DFT results

HfZr2Pd4Ge2Si2 in Immm | PBEsol | θD from the mean sound velocity: 396.4 K
hcp Li in P63/mmc | PBEsol | θD from the mean sound velocity: 345.8 K; vs expt.: Debye temperature = 355 K (hcp, calorimetric, low-temperature limit)
tetragonal LiPtPd2 in P4/mmm, keeping the MgPtPd2 lattice | PBEsol | θD from the mean sound velocity: 281.1 K
trigonal CsKZn2P2 in P-3m1 | r²SCAN | θD from the mean sound velocity: 302.3 K